Calculated properties

compound	space group	method	heat of formation [eV per atom]
AgO₃Sb	Fd-3m	vdW-DF3-opt2	-1.07
C15 Fe₂Lu	Fd-3m	revPBE+D3	-0.19